Calculated properties

HSE06 on r2SCAN geometries predicts that an In atom (bonded to 5 O; to 6 O without the defect; 2.63 Å from the defect) at an O vacancy (charge 0; the missing O was bonded to 3 In and 1 Ga; nearest metals Ga at 1.6 Å, In at 2.1 Å, In at 2.6 Å, In at 2.6 Å and Ga at 3.6 Å) in amorphous In-Ga mixed oxide with a molar In-to-Ga ratio of 1:1 (remark: such values missed their lab check, which had only other elements; a learned potential made the glass) has a nuclear quadrupole interaction constant C_Q(¹¹⁵In) of -498 MHz.
LAK on r2SCAN geometries gives an In atom (bonded to 6 O; 3.15 Å from the defect) at an O vacancy holding two H (charge +2; as one H on metal and a hydroxyl; the missing O was bonded to 3 In; nearest metals In at 1.9 Å, In at 2.2 Å, In at 2.7 Å, In at 3.1 Å and In at 3.3 Å) in amorphous In-Zn mixed oxide with a molar In-to-Zn ratio of 5:1 (remark: such values missed their lab check, which had only other elements; a learned potential made the glass) a nuclear quadrupole interaction constant C_Q(¹¹⁵In) of 90 MHz.
r2SCAN with semicore states predicts that an In atom (bonded to 6 O at 2.12 to 2.37 Å) in amorphous In2O3 (defect-free, quenched sample 6) (remark: such values missed their lab check, which had only other elements; a learned potential made the glass; the sign means little, as η is near 1) has a nuclear quadrupole interaction constant C_Q(¹¹⁵In) of -122 MHz.
LAK on r2SCAN geometries gives an In atom (bonded to 5 O; 3.73 Å from the defect) at an O vacancy (charge +2; the missing O was bonded to 2 In, 1 Ga and 1 Zn; nearest metals In at 2.3 Å, In at 2.3 Å, Ga at 2.3 Å, Zn at 2.4 Å and Ga at 3.6 Å) in In-Ga-Zn oxide (amorphous, 3:2:1 metal atomic ratio) (remark: such values missed their lab check, which had only other elements; a learned potential made the glass; includes a lasting rearrangement of the glass) a nuclear quadrupole interaction constant C_Q(¹¹⁵In) of -262 MHz.
r²SCAN gives an In atom (bonded to 5 O and 1 H; to 5 O without the defect; 1.87 Å from the defect) at interstitial H (charge -1; as H on metal; nearest metals Zn at 1.6 Å, In at 1.9 Å, In at 2.3 Å, Zn at 3.0 Å and Zn at 3.5 Å) in In-Ga-Zn oxide (amorphous, 3:1:1 metal atomic ratio) (remark: such values missed their lab check, which had only other elements; a learned potential made the glass; usually not the lowest form at this charge) a nuclear quadrupole interaction constant C_Q(¹¹⁵In) of -112 MHz and an asymmetry η_Q of the quadrupole coupling tensor of 0.83.
r²SCAN predicts that an In atom (bonded to 6 O; 3.84 Å from the defect) at an O vacancy with one H 3.1 Å away (charge -1; as H on metal; the missing O was bonded to 4 In; the metals nearest to the vacant site are In at 1.7 Å, In at 1.9 Å, In at 2.2 Å, In at 3.1 Å and In at 3.7 Å) in amorphous In-Ga-Zn oxide (In:Ga:Zn = 10:1:1) (remark: such values missed their lab check, which had only other elements; a learned potential made the glass; it may ionize in a larger cell; metals trap two of the electrons, and in HSE06 such forms are almost never as stable as charge +1) has a nuclear quadrupole interaction constant C_Q(¹¹⁵In) of -137 MHz and an asymmetry η_Q of the quadrupole coupling tensor of 0.89.
HSE06 on r2SCAN geometries gives an In atom (bonded to 4 O; to 5 O without the defect; 2.57 Å from the defect) at an O vacancy (charge 0; the missing O was bonded to 1 In and 3 Zn; nearest metals Zn at 1.7 Å, Zn at 1.9 Å, Zn at 2.0 Å, In at 2.6 Å and Zn at 3.1 Å) in amorphous In-Zn mixed oxide with a molar In-to-Zn ratio of 1:5 (remark: such values missed their lab check, which had only other elements; a learned potential made the glass; it may ionize in a larger cell) a nuclear quadrupole interaction constant C_Q(¹¹⁵In) of 338 MHz.
r²SCAN gives an In atom (bonded to 5 O; 3.47 Å from the defect) at interstitial H (charge -1; as H on metal; nearest metals Ga at 1.6 Å, In at 2.3 Å, In at 2.9 Å, In at 3.5 Å and In at 3.6 Å) in amorphous In-Ga oxide (In:Ga = 2:1) (remark: such values missed their lab check, which had only other elements; a learned potential made the glass; usually not the lowest form at this charge; includes a lasting rearrangement of the glass) a nuclear quadrupole interaction constant C_Q(¹¹⁵In) of 190 MHz and an asymmetry η_Q of the quadrupole coupling tensor of 0.77.
r2SCAN with semicore states predicts that an In atom (bonded to 6 O at 2.15 to 2.35 Å) in amorphous In-Ga-Zn oxide (In:Ga:Zn = 2:1:1) (defect-free, quenched sample 8) (remark: such values missed their lab check, which had only other elements; a learned potential made the glass) has a nuclear quadrupole interaction constant C_Q(¹¹⁵In) of -156 MHz.
HSE06 on r2SCAN geometries gives an In atom (bonded to 6 O; 3.95 Å from the defect) at an O vacancy (charge +2; the missing O was bonded to 3 Ga; nearest metals Ga at 1.6 Å, Ga at 2.0 Å, Ga at 2.1 Å, In at 2.9 Å and Ga at 3.6 Å) in amorphous In-Ga mixed oxide with a molar In-to-Ga ratio of 1:5 (remark: such values missed their lab check, which had only other elements; a learned potential made the glass) a nuclear quadrupole interaction constant C_Q(¹¹⁵In) of 217 MHz.
HSE06 on r2SCAN geometries predicts that an In atom (bonded to 6 O; 2.57 Å from the defect) at interstitial H (charge -1; as a hydroxyl; nearest metals In at 2.4 Å, In at 2.6 Å, In at 2.8 Å, In at 2.8 Å and In at 3.5 Å) in amorphous In-Ga mixed oxide with a molar In-to-Ga ratio of 3:1 (remark: such values missed their lab check, which had only other elements; a learned potential made the glass; it may ionize in a larger cell; metals trap two of the electrons, and in HSE06 such forms are almost never as stable as charge +1; includes a lasting rearrangement of the glass) has a nuclear quadrupole interaction constant C_Q(¹¹⁵In) of 295 MHz.
HSE06 on r2SCAN geometries predicts that an In atom (bonded to 6 O; to 5 O without the defect; 2.96 Å from the defect) at interstitial H (charge -1; as a hydroxyl; nearest metals In at 2.5 Å, In at 2.5 Å, Ga at 2.5 Å, Ga at 2.6 Å and In at 2.6 Å) in amorphous In-Ga oxide (In:Ga = 1:2) (remark: such values missed their lab check, which had only other elements; a learned potential made the glass; metals trap two of the electrons, and in HSE06 such forms are almost never as stable as charge +1) has a nuclear quadrupole interaction constant C_Q(¹¹⁵In) of -241 MHz.
LAK on r2SCAN geometries predicts that an In atom (neighbours O at 2.08, 2.11, 2.17, 2.25 and 2.35 Å; H at 1.81 Å; nearest metal Zn at 3.03 Å; 1.81 Å from the defect) at interstitial H (charge -1; as H on metal; nearest metals In at 1.8 Å, In at 1.8 Å, In at 3.2 Å, In at 3.5 Å and In at 3.6 Å) in amorphous In-Zn oxide (In:Zn = 2:1) (remark: such values missed their lab check, which had only other elements; a learned potential made the glass; usually not the lowest form at this charge; includes a lasting rearrangement of the glass; the sign means little, as η is near 1) has a nuclear quadrupole interaction constant C_Q(¹¹⁵In) of 161 MHz and an asymmetry η_Q of the quadrupole coupling tensor of 0.94.
r²SCAN gives an In atom (bonded to 5 O; 2.29 Å from the defect) at an O vacancy (charge 0; the missing O was bonded to 2 In and 2 Zn; nearest metals Zn at 2.1 Å, Zn at 2.2 Å, In at 2.3 Å, In at 2.6 Å and Zn at 3.3 Å) in amorphous In-Zn oxide (In:Zn = 1:2) (remark: such values missed their lab check, which had only other elements; a learned potential made the glass) a nuclear quadrupole interaction constant C_Q(¹¹⁵In) of -275 MHz and an asymmetry η_Q of the quadrupole coupling tensor of 0.38.
r2SCAN with semicore states predicts that an In atom (bonded to 5 O at 2.07 to 2.23 Å) (the higher in coupling of 2 such) in In-Ga-Zn oxide (amorphous, 2:3:1 metal atomic ratio) (defect-free, quenched sample 4) (remark: such values missed their lab check, which had only other elements; a learned potential made the glass) has a nuclear quadrupole interaction constant C_Q(¹¹⁵In) of 364 MHz.
LAK on r2SCAN geometries gives an In atom (bonded to 6 O; 3.69 Å from the defect) at interstitial H (charge -1; as H on metal; nearest metals Ga at 1.6 Å, Zn at 2.2 Å, Zn at 2.6 Å, Ga at 3.1 Å and Ga at 3.2 Å) in amorphous In-Ga-Zn oxide (In:Ga:Zn = 1:2:1) (remark: such values missed their lab check, which had only other elements; a learned potential made the glass; usually not the lowest form at this charge; includes a lasting rearrangement of the glass) a nuclear quadrupole interaction constant C_Q(¹¹⁵In) of -102 MHz.